Calculated properties

Within r2SCAN+rVV10, the reaction Si-O + H2 → Si-H + H-O of one molecule with one Si-O bond in amorphous Si44O66 (SiOₓ, x = 1.5) (attack on Si bonded to 4 O, cleaving one typical 1.6 Å bond to O that bridges 2 Si at 156°) (remark: barely checked against measurements; the glass is a bond-switching model; probably about 0.2 eV too low, to judge by coupled cluster on molecules; the attacked bond doesn't fully break; a higher saddle may lie on the way) is found to have a transition state energy E_TS (referenced to the free gas and pristine glass) of 2.53 eV and a barrier to reaction from the molecule's energetically most favourable state beside the bond of 2.33 eV.
An O atom (bonded to 2 In, 1 Ga and 1 Zn; 3.93 Å from the defect) at interstitial H (charge -1; as a hydroxyl; nearest metals Zn at 2.6 Å, Ga at 2.7 Å, In at 2.7 Å, In at 2.7 Å and Zn at 3.1 Å) in amorphous phase of In-Ga-Zn-O with 2:1:1 cation stoichiometry was studied in HSE06 on r2SCAN geometries (remark: such values missed their lab check; a learned potential made the glass; it may ionize in a larger cell; metals trap two of the electrons, and in HSE06 such forms are almost never as stable as charge +1), where its ¹⁷O quadrupolar coupling constant C_Q equals -2.67 MHz.
Within r2SCAN+rVV10//rev-vdW-DF2, the reaction Rh(EtCp)(cod)* → Rh(cyclo[CH2CH2CHCHCH2CHCHCH])(EtCp)* + H* on Rh(211) precovered with 7.9 NH per nm² (1.78 nm² cell, cod: 1,5-cyclooctadiene) (remark: the same calculation in rev-vdW-DF2 missed its lab check on clean surfaces' barriers; the slab's lower magnetic state isn't used) is found to have a reaction barrier measured from the adsorbed reactant of 0.95 eV.
Within HSE06, Bi at the Al position in alpha-aluminum(III) oxide (R-3c) (in the q = +2 charge state) is found to have a distance between Bi and its 3 nearest O neighbours of 2.00 Å, a k_stretch(Bi–O) for the 3 nearest O atoms of 18.5 eV/Å², an interatomic distance r between Bi and its 4th–6th closest O atoms of 2.10 Å and a radial spring constant between bismuth and the 4th to 6th closest oxygen atoms of 10.2 eV/Å².
the reaction MoCp(CO)2(NO)* → Mo(cyclo[CCHCHCHCH])(CO)2(NO)* + H* on Mo(321) precovered with 10.8 H per nm² (surface cell area 1.67 nm²) was studied in r2SCAN+rVV10//rev-vdW-DF2 (remark: the same calculation in rev-vdW-DF2 missed its lab check on clean surfaces' barriers), where its E_TS relative to the gas-phase reactant equals -3.80 eV and its TS energy shift, covered minus clean surface, gas-referenced equals 1.95 eV.
Within rev-vdW-DF2, a 3-atom Al nanocluster on a bare rutile TiO2(110) support (lowest-lying isomer found, unreacted with the support) (remark: the same calculation in r2SCAN+rVV10 missed its lab check; an atom lies within the surface; the lowest form lies wholly beneath the top layer; depends on the slab's thickness) is found to have a formation energy per metal atom (reference: bulk metal) of -0.94 eV and a binding energy per atom relative to free atoms (positive = bound) of 4.29 eV.
InGaZnO4 (R3m) with [Si_Zn] = 4.9×10²⁰ cm⁻³ (4% of all Zn sites) (crystal with separate Ga and Zn layers, neutral dopants in a periodic supercell, undoped r2SCAN lattice parameters, C_s site symmetry, without SOC) was studied in r2SCAN (remark: the same calculation in HSE06 missed its lab check), where its calculated electron-induced band gap change in the pristine host (jellium model, equal carrier density) equals -0.002 eV, its blue shift of the absorption edge of the undoped host at the same electron concentration in jellium equals 1.145 eV, its electron optical mass in the jellium-doped pure host at equal carrier density equals 0.413 m_0 and its bare free-carrier plasmon energy of the impurity-free host with the same number of added electrons in jellium equals 1.81 eV.
The recoil ejection of GaBr from the surface of rearranged form of amorphous InGaZnO4 with OH, then modified (OH replaced by Br: 5.2 per nm²) (kick along the outward normal to the group GaBr as a whole with ligands that it shared with its neighbours, which has 4 Ga-O and 1 Br-In bonds to the surface and whose Ga lies 2.33 Å below the highest atom, 1.16 nm² cell at 0 K) was studied in r2SCAN+rVV10 on r2SCAN geometries (remark: not checked against measurements; a learned potential made the glass), where its frozen-fragment dissociation energy for loss of neutral GaBr equals 9.84 eV.
Within r2SCAN, the recoil ejection of O from the surface of Ru(0001), with a quarter layer of O in hcp hollows (2×2) (recoil of the topmost O atom (3 O-Ru bonds to the surface) at 50° to the outward normal, random open azimuth, 1.01 nm² supercell at 0 K) is found to have a ⟨d(O-Ru)⟩ to the surface before the kick of 2.00 Å, an atoms-in-molecules (AIM) charge on the kicked O before the impulse of -0.87 e and a mean Bader charge ⟨q_Ru⟩ of its bonding partners before the recoil of 0.22 e.
Within r2SCAN, an O atom (bonded to 2 In and 1 Zn at 1.92 to 2.10 Å) in amorphous phase of In-Ga-Zn-O with 5:1:3 cation stoichiometry (quenched sample no. 6, free of defects) (remark: such values missed their lab check; a learned potential made the glass) is found to have a ¹⁷O quadrupolar coupling constant C_Q of 3.97 MHz and an asymmetry parameter η of the electric field gradient tensor of 0.33.
Si3H8(a) → SiH3SiH2SiH2(a) + H(a) on Si-terminated t-MoSi2(112) predosed to a coverage of 14.5 F atoms/nm² (surface cell area 1.24 nm²) was studied in RPBE//rev-vdW-DF2 (remark: the layer has a lower arrangement that the search missed; the barrier may be far too high, as the path may not begin at the reactant's lowest pose; the surface itself rearranges; counts from the reactant's rearranged layer; the top may be too high, as its layer is in a higher form than the reactant's; may include a further rebuilding of the surface), where its E_TS relative to the gas-phase reactant equals 2.49 eV and its TS energy shift, covered minus clean surface, gas-referenced equals 1.75 eV.
Within rev-vdW-DF2, the decomposition of chemisorbed or physisorbed CH3C(CH2)CH3 to surface-bound CH3C(CH)CH3 and H on Al/Ru-terminated RuAl(110) (remark: this method missed its lab check) is found to have a reaction barrier measured from the adsorbed reactant of 0.30 eV and an E_TS relative to the gas-phase reactant of -0.98 eV.
the oxygen-vacancy–fluorine complex near the interface of o-Hf0.5Zr0.5O2(100) grown on a-Al2O3 (0.0 angstroms inside the Al2O3 (amorphous) from interface 1) was studied in r2SCAN (remark: one site in one model; a lower structure may be missing; not checked against measurements), where its binding energy (positive if bound) relative to interstitial F 6.0 Å into the orthorhombic Hf0.5Zr0.5O2 (Fermi level at the VBM of orthorhombic Hf0.5Zr0.5O2) equals 3.06 eV and its binding energy (positive if bound) relative to interstitial F 6.0 Å into the orthorhombic Hf0.5Zr0.5O2 (Fermi level at mid-gap of orthorhombic Hf0.5Zr0.5O2) equals 3.06 eV.
aq. ClO⁻ oxidation of SiHF2-SiH3 (Si-Si bond, Si cluster model) (stepwise oxidation mechanism, 3 additional explicit waters, etchant concentration 1 mol/L) was studied in ωB97M-V/C-PCM//B3LYP-D4 (remark: this method missed its lab check; another path, with a much lower barrier, may be taken instead; a deeper minimum may come first, from which it would be higher; rough, as its top isn't a saddle; only the oxidant's O transfer was searched, and its Cl transfer may be much faster), where its Gibbs free energy barrier at 25 °C (largest rise from the reactants or any preceding minimum) equals 29.3 kJ/mol and its lg(k/s⁻¹) per bond from Eyring theory at 25 °C and c(etchant) = 1 mol/L equals 7.7.
The band of the O-H stretch of hydrogen-bonded OH bonded to three Mg (3 modes per cell) at the reacting site after the step O-H* + HfCl4 → O-HfCl3* + HCl on hydroxylated MgO(111), with 13.1 bridging OH per nm² (cell area 0.9 nm²) was studied in r2SCAN+rVV10 (remark: not checked against measurements; the product may have lower forms), where its IR intensity per cell with the field normal to the surface equals 260 km/mol.
Within r2SCAN, P6_3mc InN with a substitutional Ge_In concentration of 8.9×10²⁰ cm⁻³ (2.78% of In sites) (periodic charge-neutral doping, pristine r2SCAN lattice constants, SOC not included) (remark: the same calculation in HSE06 missed its lab check) is found to have a conductivity effective mass along c (pristine host, rigid-band model, same electron density) of 0.402 m_0 and a basal-plane (⊥ c) electron conductivity mass of the pristine host under equivalent rigid-band n-type doping of 0.440 m_0.